Calculations on HfV₄Mo₃ (space group No. 123) with r2SCAN yield a crystal density of 9.255 g/cm3, an average nearest-neighbor distance ⟨dNN⟩ of 2.665 Å, a length of lattice vector a of 4.364 Å, a cell length c of 6.313 Å and an average of the 8 shortest interatomic distances from the Hf site of 2.752 Å.
With r2SCAN, we obtain for ordered Hf₀.₅Zr₀.₅Li (space group No. 99) a crystal density of 5.450 g/cm3, an average nearest-neighbor distance ⟨dNN⟩ of 2.987 Å, a length of lattice vector a of 3.131 Å, a cell length c of 8.812 Å and an average of the 14 shortest interatomic distances from the Li site of 3.295 Å.
Calculations on BaScMg₂In₂ (space group No. 164) with r2SCAN yield a crystal density of 4.395 g/cm3, an average nearest-neighbor distance ⟨dNN⟩ of 3.061 Å, a length of lattice vector a of 4.925 Å, a cell length c of 8.285 Å and an average of the 12 shortest interatomic distances from the Sc site of 3.235 Å.
With HSE06, we obtain for BSiSbN4 (space group R3) a crystal density of 3.546 g/cm3, an average nearest-neighbor distance ⟨dNN⟩ of 1.552 Å, a length of lattice vector a of 4.839 Å, a cell length c of 15.01 Å and an average of the 4 shortest interatomic distances from the Sb site of 1.955 Å.
With r2SCAN, we obtain for MgScCu (space group Cmcm) a crystal density of 4.044 g/cm3, an average nearest-neighbor distance ⟨dNN⟩ of 2.759 Å, a length of lattice vector a of 4.701 Å, a lattice parameter b of 8.144 Å, a cell length c of 5.698 Å and an average of the 9 shortest interatomic distances from the Cu site of 2.900 Å.
Calculations on GeTe (space group No. 63) with r2SCAN+D3(BJ) yield a crystal density of 5.382 g/cm3, an average nearest-neighbor distance ⟨dNN⟩ of 2.556 Å, a length of lattice vector a of 3.937 Å, a lattice parameter b of 14.76 Å, a cell length c of 4.252 Å and an average of the 4 shortest interatomic distances from the Ge site of 2.556 Å. In experiments on GeTe (R3m), the density is 6.14 g/cm³.
With r2SCAN, we obtain for HfZr2Pt3Sn3 (space group Amm2) a crystal density of 12.12 g/cm3, an average nearest-neighbor distance ⟨dNN⟩ of 2.730 Å, a length of lattice vector a of 4.050 Å, a lattice parameter b of 12.29 Å, a cell length c of 7.164 Å and an average of the 4 shortest interatomic distances from the Sn site of 2.713 Å.
Calculations on Hg5SSe4 (space group I-4) with r2SCAN yield a crystal density of 7.787 g/cm3, an average nearest-neighbor distance ⟨dNN⟩ of 2.622 Å, a length of lattice vector a of 9.692 Å, a cell length c of 6.134 Å and an average of the 4 shortest interatomic distances from the Hg site of 2.656 Å.
With HSE06, we obtain for Sc3Y2Al2N7 (space group R-3m) a crystal density of 4.874 g/cm3, an average nearest-neighbor distance ⟨dNN⟩ of 2.225 Å, a length of lattice vector a of 3.183 Å, a cell length c of 54.14 Å and an average of the 6 shortest interatomic distances from the Y site of 2.344 Å.
Calculations on AlGa₃NAs₃ (space group No. 6) with r2SCAN yield a crystal density of 5.098 g/cm3, an average nearest-neighbor distance ⟨dNN⟩ of 2.192 Å, a length of lattice vector a of 5.282 Å, a lattice parameter b of 3.816 Å, a cell length c of 7.676 Å and an angle between the a and c axes of the conventional cell of 90.25 deg.
With r2SCAN, we obtain for In₃As₂ (space group No. 166) a crystal density of 6.753 g/cm3, an average nearest-neighbor distance ⟨dNN⟩ of 2.804 Å, a length of lattice vector a of 4.054 Å, a cell length c of 25.62 Å and an avg. 1NN shell distance (In site) of 2.827 Å.
Calculations on Hf3ScTi4Sb4 (space group I4mm) with r2SCAN yield a crystal density of 8.617 g/cm3, an average nearest-neighbor distance ⟨dNN⟩ of 2.837 Å, a length of lattice vector a of 5.568 Å, a cell length c of 15.65 Å and an average of the 9 shortest interatomic distances from the Sb site of 2.873 Å.
With r2SCAN, we obtain for BaSr₂ZrSn₂O₉ (space group No. 156) a crystal density of 6.255 g/cm3, an average nearest-neighbor distance ⟨dNN⟩ of 2.206 Å, a length of lattice vector a of 5.815 Å, a cell length c of 7.119 Å and an average of the 6 shortest interatomic distances from the Zr site of 2.074 Å.
Calculations on SnMgSe2 (space group P63mc) with r2SCAN+rVV10 yield a crystal density of 4.439 g/cm3, an average nearest-neighbor distance ⟨dNN⟩ of 2.632 Å, a length of lattice vector a of 4.115 Å, a cell length c of 15.36 Å and an average of the 4 shortest interatomic distances from the Mg site of 2.564 Å.
Calculations on Hf₂TaN₃ (space group No. 71) with r2SCAN yield a crystal density of 14.26 g/cm3, an average nearest-neighbor distance ⟨dNN⟩ of 2.224 Å, a length of lattice vector a of 3.161 Å, a lattice parameter b of 4.472 Å, a cell length c of 9.553 Å and an average of the 6 shortest interatomic distances from the Ta site of 2.256 Å.
Calculations on LiMgZn₃Al (space group No. 160) with r2SCAN yield a crystal density of 4.362 g/cm3, an average nearest-neighbor distance ⟨dNN⟩ of 2.719 Å, an average distance from Mg to its 16 nearest neighbors of 3.056 Å and an average distance from Li to its 16 nearest neighbors of 3.055 Å.